Calculated properties

| Formula | Symmetry | System | Functional | Remark | Result |
|---|---|---|---|---|---|
| rhombohedral MgGa2HfO6 | R3 | - | RPA@r2SCAN | - | formation energy -2.75 eV per atom |
| tetragonal Co2AlRu3Cu2 | I4mm | - | PET-OMat-S (machine-learned potential) | doubtful: the cell and its end members may not have kept one structure | energy of mixing from CoRu2Cu and CoAl2Cu in the P4/mmm structure -52.13 meV/atom |
| tetragonal CuAuZnPbSe4 | I-4 | lattice fixed to that of CuAuZnGeSe4 | BEEF-vdW | - | density of states within about 0.2 eV of the Fermi level 0.353 states/eV per atom |
| rhombohedral CsIrO2 | R-3m | - | PBEsol | - | shear modulus (Hill average) 79.82 GPa; Young's modulus (Hill average) 198.9 GPa; elastic constant C11 329.9 GPa; elastic constant C12 77.30 GPa; elastic constant C13 56.06 GPa |